We ran DFT-HSE06 on Cs3CuPdS4 [Cmc21] and found that its calculated smallest direct band-gap energy Eg,dir is 1.47 eV.
We ran DFT-HSE06 on monoclinic Ba2NbN3 [C2/c, No. 15] and found that its calculated smallest direct band-gap energy Eg,dir is 2.93 eV.
We ran DFT-HSE06 on tetragonal RbLaTiO4 [P4/nmm, No. 129] and found that its calculated smallest direct band-gap energy Eg,dir is 4.21 eV.
When rhombohedral SnCl3 [R-3, No. 148] is calculated with DFT-r2SCAN, the calculated smallest direct band-gap energy Eg,dir is 2.78 eV.
When monoclinic Tl4TiS4 [P21/c, No. 14] is calculated with DFT-HSE06, the calculated smallest direct band-gap energy Eg,dir is 2.98 eV.
When stannite Cu2CdSiTe4 [I-42m, No. 121] is calculated with DFT-HSE06, the calculated smallest direct band-gap energy Eg,dir is 1.32 eV.
When zircon-type LuAsO4 is calculated with DFT-r2SCAN, the calculated smallest direct band-gap energy Eg,dir is 4.72 eV.
When monoclinic Rb2GeTeSe2 [C2/m, No. 12] is calculated with r2SCAN+rVV10, the calculated smallest direct band-gap energy Eg,dir is 1.55 eV.